* Si-O bond breaking by aqueous F⁻/NH4⁺ etchant in the Si(CH3)3-OSiH3 cluster model of low-k carbon-doped oxide, 3 further explicit waters, etchant at 1 mol/L, its parts already together, associative path: r2SCAN-D4/SMD//B3LYP-D4 (remark: this method missed its lab check; the change with temperature is unreliable) decadic logarithm of the Eyring–Polanyi rate per bond in s⁻¹ at 80 °C with the pre-formed etchant complex at 1 mol dm⁻³ -1.1
* Si–C bond cleavage by aqueous NH2O⁻ in the low-k organosilicate cluster model Si(OSiH3)3-CH3, 3 further explicit waters, etchant at 1 mol/L, associative path: r2SCAN-D4/SMD//B3LYP-D4 (remark: this method missed its lab check; the change with temperature is unreliable; B3LYP-D4 and ωB97M-V disagree, so the saddle may be misplaced) per-bond log10 TST rate (rate in s⁻¹) for 1 M etchant at T = 80 °C -5.9
* Si–Si bond oxidation by HO2⁻ in water at a SiH2-Si edge site of the H-capped Si10 cage cluster modeling Si(100), 3 further explicit waters, etchant at 1 mol/L, multistep oxidation: ωB97M-V/C-PCM//B3LYP-D4 (remark: this method missed its lab check; the change with temperature is unreliable) per-bond log10 TST rate (rate in s⁻¹) for 1 M etchant at T = 80 °C 5.6
* acid hydrolysis reaction of Si(OH)3-OGa(OH)2(H2O) with H3O⁺ (aqueous Si–O cleavage, Ga silicate cluster model), 3 further explicit waters, etchant at 1 mol/L, associative path: r2SCAN-D4/SMD//B3LYP-D4 (remark: this method missed its lab check; the change with temperature is unreliable; the metal has fewer neighbors than in many solids, so may react far more easily than its film; the metal may hold too few waters; forms with a further bridge, which can be much lower, were left out) per-bond log10 TST rate (rate in s⁻¹) for 1 M etchant at T = 80 °C 3.4, per-bond log10 TST rate (rate in s⁻¹) for 1 M etchant at T = 160 °C 3.7
* aqueous cleavage of the Si-C bond of SiF-CH2 at a corner of the cage Si4(CH2)6, whose other corners bear H (a cluster model of SiC) by acid hydrolysis with H3O⁺, 3 further explicit waters, etchant at 1 mol/L, direct path with no adduct: LC-ωPBE-D3(BJ)/SMD//B3LYP-D4 (remark: this method missed its lab check; the change with temperature is unreliable; probably too high, as the hydronium must stay beside the bond) per-bond log10 TST rate (rate in s⁻¹) for 1 M etchant at T = 80 °C -16.3, per-bond log10 TST rate (rate in s⁻¹) for 1 M etchant at T = 160 °C -12.2
* the aqueous cleavage of the Si-C bond of Si(CH3)2(OH)-CH3 (a cluster model of a low-k organosilicate) by OH⁻, 3 further explicit waters, etchant at 1 mol/L, direct path with no adduct: ωB97M-V/C-PCM//B3LYP-D4 (remark: this method missed its lab check; the change with temperature is unreliable; B3LYP-D4 and ωB97M-V disagree, so the saddle may be misplaced) per-bond log10 TST rate (rate in s⁻¹) for 1 M etchant at T = 80 °C -10.3
* the aqueous cleavage of the Ta-O bond of TaO(OH)2-OTaO(OH)2 (a cluster model of Ta2O5) by H2PO4⁻, 3 further explicit waters, etchant at 1 mol/L, a path on which the metal first binds the new group: LC-ωPBE-D3(BJ)/SMD//B3LYP-D4 (remark: this method missed its lab check; the change with temperature is unreliable; rough, as its top isn't a saddle; the metal has fewer neighbors than in many solids, so may react far more easily than its film; the metal may hold too few waters; ωB97M-V's barriers on metals are below measured ones; forms with a further bridge, which can be much lower, were left out) per-bond log10 TST rate (rate in s⁻¹) for 1 M etchant at T = 80 °C 4.5, per-bond log10 TST rate (rate in s⁻¹) for 1 M etchant at T = 160 °C 5.9
* aqueous cleavage of the Sn-O bond of Sn(OH)3-OGa(OH)2(H2O) (a cluster model of an oxide of In, Ga, Zn or Sn, such as IGZO or ITO) by F⁻, 3 further explicit waters, etchant at 1 mol/L, a path on which the metal first binds the new group: LC-ωPBE-D3(BJ)/SMD//B3LYP-D4 (remark: this method missed its lab check; the change with temperature is unreliable; the metal has fewer neighbors than in many solids, so may react far more easily than its film; the metal may hold too few waters; ωB97M-V's barriers on metals are below measured ones; forms with a further bridge, which can be much lower, were left out) per-bond log10 TST rate (rate in s⁻¹) for 1 M etchant at T = 80 °C 5.7
* HF-mediated Si–Ge bond scission in the SiGe model cluster SiF3-GeH3 in water, 3 further explicit waters, etchant at 1 mol/L, associative path: ωB97M-V/C-PCM//B3LYP-D4 (remark: this method missed its lab check; the change with temperature is unreliable; a lower path may exist; ωB97M-V's barriers for Ge and SiGe are far above those from measured etch rates) per-bond log10 TST rate (rate in s⁻¹) for 1 M etchant at T = 80 °C -2.6
* aqueous cleavage of the B-O bond of B(OH)2-OSi(OH)3 (a cluster model of borosilicate glass) by H2O2 (keeping its O-O bond), 3 further explicit waters, etchant at 1 mol/L, associative path: PBE0-D3(BJ)/SMD//B3LYP-D4 (remark: this method missed its lab check; the change with temperature is unreliable) per-bond log10 TST rate (rate in s⁻¹) for 1 M etchant at T = 80 °C 2.7
* aqueous etch step in which H2O, aided by the H2PO4⁻ ion, breaks the Si-O bond of the SiO2 model cluster Si(OH)2F-OSiH3, 3 further explicit waters, etchant at 1 mol/L, associative path: ωB97M-V/C-PCM//B3LYP-D4 (remark: this method missed its lab check; the change with temperature is unreliable) per-bond log10 TST rate (rate in s⁻¹) for 1 M etchant at T = 80 °C 4.2, per-bond log10 TST rate (rate in s⁻¹) for 1 M etchant at T = 160 °C 3.9
* acid hydrolysis of the Ti–O bond in the TiO2 cluster model Ti(OH)2F-OTi(OH)3 by aqueous H3O⁺, 3 further explicit waters, etchant at 1 mol/L, hydrolysis: r2SCAN-D4/SMD//B3LYP-D4 (remark: this method missed its lab check; the change with temperature is unreliable; the metal has fewer neighbors than in many solids, so may react far more easily than its film; the metal may hold too few waters; ωB97M-V's barriers on metals are below measured ones; forms with a further bridge, which can be much lower, were left out) per-bond log10 TST rate (rate in s⁻¹) for 1 M etchant at T = 80 °C 6.7, per-bond log10 TST rate (rate in s⁻¹) for 1 M etchant at T = 160 °C 5.8
* aqueous etch step in which H2O, aided by the H2PO4⁻ ion, breaks the Si-O bond of the SiO2 model cluster Si(OH)3-OSiH3, 3 further explicit waters, etchant at 1 mol/L, associative path: r2SCAN-D4/SMD//B3LYP-D4 (remark: this method missed its lab check; the change with temperature is unreliable) per-bond log10 TST rate (rate in s⁻¹) for 1 M etchant at T = 80 °C 4.2, per-bond log10 TST rate (rate in s⁻¹) for 1 M etchant at T = 160 °C 4.0
* aqueous cleavage of the Si-O bond of Si(OH)2(O⁻)-OSiH3 (a cluster model of SiO2 in an alkali) by F⁻, 3 further explicit waters, etchant at 1 mol/L, associative path: ωB97M-V/C-PCM//B3LYP-D4 (remark: this method missed its lab check; the change with temperature is unreliable; continuum solvation is poor at so high a charge) per-bond log10 TST rate (rate in s⁻¹) for 1 M etchant at T = 80 °C 3.9
* aqueous cleavage of the Si-O bond of Si(C3H7)(OH)2-OSiH3 (a cluster model of a low-k film or a silane's monolayer) by acid hydrolysis with H3O⁺, 3 further explicit waters, etchant at 1 mol/L, associative path: ωB97M-V/C-PCM//B3LYP-D4 (remark: this method missed its lab check; the change with temperature is unreliable; probably too high, as the hydronium must stay beside the bond) per-bond log10 TST rate (rate in s⁻¹) for 1 M etchant at T = 80 °C -2.0, per-bond log10 TST rate (rate in s⁻¹) for 1 M etchant at T = 160 °C -1.2
* aqueous cleavage of the Si-N bond of Si(NH2)2-NH in the ring Si(NH2)2NH(SiH2NH)2 (a cluster model of silicon nitride) by water, 3 further explicit waters, in pure water, associative path: r2SCAN-D4/SMD//B3LYP-D4 (remark: this method missed its lab check; the change with temperature is unreliable; ωB97M-V's Si-N barriers are far below those from measured etch rates) base-10 logarithm of the per-bond Eyring rate (s⁻¹) in neat water at 80 °C 1.5, base-10 logarithm of the per-bond Eyring rate (s⁻¹) in neat water at 160 °C 2.0